DFT results

Compound	Space group	Functional	Result
ReH7C2O5	P-1	r2SCAN+rVV10	electron density of states mass 7.9 m_e; effective density of conduction states at 300 K 5.6e+20 per cm³; distance to the next conduction band 0.22 eV; hole mass 24 m_e; hole density of states mass 19 m_e; effective density of valence states at 300 K 2.1e+21 per cm³
SmSI	R-3m, No. 166	r2SCAN+rVV10	mean Bader charge (Sm) 1.94 e; mean Bader charge (S) -1.27 e; mean Bader charge (I) -0.67 e
Ag6MnBr12	R-3	r2SCAN+U+rVV10	plasma frequency 1.21 eV; rms Fermi velocity 1.56 ×10⁵ m/s; resistivity times mean free path 56.2 ×10⁻¹⁶ Ω m²; lowest plasma frequency 0.73 eV; highest plasma frequency 1.39 eV; resistivity times mean free path along best axis 44.2 ×10⁻¹⁶ Ω m²
KNaIn2Cl8	I-4	r2SCAN+rVV10	volume 27.1 Å³/atom
C22H28MnN4O6	P-1, No. 2	r2SCAN+rVV10	field gradient Vzz (Mn) -2.05 ×10²¹ V/m²; field gradient's asymmetry (Mn) 0.80; quadrupole coupling size (Mn) 16.4 MHz; highest NQR line (Mn) 4.47 MHz
LiZn(CO3)(OH)	Pmn21, No. 31	r²SCAN	bulk over shear modulus 3.64; longitudinal sound speed 5.30 km/s; transverse sound speed 2.38 km/s; mean sound speed 2.68 km/s; Debye temperature 365 K; minimum lattice thermal conductivity 1.2 W/(m K)
Sr2BiAlSe5	Cmc21, No. 36	r2SCAN+rVV10	theoretical band gap 2.06 eV
Cs2PBr5	I4mm, No. 107	r2SCAN+rVV10 shifted to the HSE06 gap	refractive index at 589 nm (across c) 2.19; refractive index at 589 nm (along c) 1.86
Y2CoZn	Amm2, No. 38	r²SCAN	states at the Fermi level 0.65 per eV per atom
Co3TeO8	P63mc	r2SCAN+U	magnetic moment 0.08 μB/atom
CaAuZn	Imm2, No. 44	r²SCAN	wavelength (dip in reflectance) 610 nm; reflectance (dip in reflectance) 60 %
Ta3NbV8	P3m1	r²SCAN	elastic constant (C11) 288 GPa; elastic constant (C12) 169 GPa; elastic constant (C13) 164 GPa; elastic constant (C33) 293 GPa; elastic constant (C44) 46.5 GPa; elastic constant (C14) 0.5 GPa
Y6GaSi2	Immm	r²SCAN	states at the Fermi level 0.64 per eV per atom
Bi2AmO4I	P4/mmm, No. 123	r²SCAN	electron effective mass 0.24 m_e
Cu6AuZn5	Immm, No. 71	r²SCAN	interband ε2 (3 eV) 9.7; interband ε2 (5 eV) 5.6
RbK2CdH5	I4/mcm, No. 140	r²SCAN	volume 19.4 Å³/atom
Ce11Ni4In9	Cmmm	r²SCAN	nearest neighbours (Ce–Ni) 2.84 Å; nearest neighbours (Ni–In) 2.93 Å; nearest neighbours (Ce–In) 3.25 Å
AgBSe2	P-1, No. 2	r2SCAN+rVV10	electron effective mass 0.36 m_e
CoAsS	P213, No. 198	r²SCAN	field gradient Vzz (Co) -3.15 ×10²¹ V/m²; field gradient's asymmetry (Co) 0.00; quadrupole coupling size (Co) 32.0 MHz; highest NQR line (Co) 6.86 MHz; field gradient Vzz (As) 25.7 ×10²¹ V/m²; field gradient's asymmetry (As) 0.00
BaCuSn2	Cmcm	r²SCAN	unscreened plasma energy of free electrons 3.83 eV; least unscreened plasma energy over polarisations 1.70 eV; lowest plasmon 11.24 eV; sunlight absorbed by an opaque piece 48 %; daylight through a 10 nm film 21 %; width of hyperbolic range 0.26 eV
TiBrCl3	Pmn21	r2SCAN+rVV10	formation energy -1.74 eV/atom
LuBi2O4Cl	P4/mmm, No. 123	r²SCAN	distance to the next valence band 0.79 eV
La7RuBr12	R-3, No. 148	r2SCAN+rVV10	magnetic moment 0.00 μB/atom
Na3Sc2(PO4)3	Cc, No. 9	r²SCAN	electrons per atom (filled shells, Sc 3d) 1.2; band centre from the valence band top (filled shells, Sc 3d) -3.34 eV; electrons per atom (filled shells, P 3p) 1.0; band centre from the valence band top (filled shells, P 3p) -4.85 eV; electrons per atom (filled shells, O 2p) 5.1; band centre from the valence band top (filled shells, O 2p) -2.51 eV